{"formula": "tetragonal VFeGa", "sg": "I4mm", "case": "(110) facet, 14.1 Å film", "xc": "DFT-PBEsol", "calculated band gap [eV]": 0.00}
{"formula": "monoclinic Sr2AuN", "sg": "P21/m", "case": "(110) facet, 8.9 Å film", "xc": "DFT-HSE06", "ionization potential [eV]": 2.25}
{"formula": "rhombohedral Hf3VTe8", "sg": "R-3m", "xc": "PBEsol+DMFT", "largest lasting moment of a d shell in the paramagnet [μB]": 1.957, "largest instantaneous moment of a d shell [μB]": 2.512, "mass enhancement of the quasiparticles": 2.701}
{"formula": "chalcopyrite CdGeAs2", "sg": "I-42d", "case": "bismuth at the cadmium position, 1 in 8", "xc": "DFT-HSE06", "calculated gap between filled and empty levels [eV]": 0.000}
{"formula": "rhombohedral KIrS2", "sg": "R3m", "case": "antimony at the sulfur position (site 1 of 2), 1 in 14", "xc": "DFT-PBEsol", "substitution energy [eV]": 2.28}
{"formula": "tetragonal MoNi6Zn", "sg": "P4/mmm", "xc": "DFT-PBEsol", "calculated band gap [eV]": 0.00}
{"formula": "tetragonal Mn3Ni", "sg": "I4/mmm", "xc": "AM05", "remark": "doubtful: the cell isn't fully relaxed", "net moment [μB per atom]": 0.25}
{"formula": "monoclinic V2IrTe6", "sg": "C2/m", "case": "(110) facet, 7.7 Å film", "xc": "SevenNet-l3i5 (machine-learned potential)", "surface energy [J/m²]": 0.58}
{"formula": "monoclinic Ga2In8AsP3Sb6", "sg": "Pm", "xc": "DFT-r2SCAN", "energy of formation [eV per atom]": -0.24}
{"formula": "triclinic In5AsP3Sb", "sg": "P1", "xc": "r²SCAN-L", "remark": "doubtful: it includes the strain energy of another functional's geometry", "energy of mixing from In5As4Sb and In5P4Sb in the I-4 structure [meV/atom]": 0.878}
{"formula": "monoclinic MgBrAt", "sg": "C2/m", "case": "2D sheet, 1 layer", "xc": "HSE06+D3", "calculated smallest direct gap [eV]": 3.942, "hole mass (harmonic mean over directions) [m_e]": 0.413}
{"formula": "Mg12Zn2InGa3", "sg": "P-6", "xc": "MS2", "remark": "doubtful: it includes the strain energy of another functional's geometry", "energy of mixing from Mg6ZnGa2 and Mg6ZnIn2 in the P-62m structure [meV/atom]": 1.646}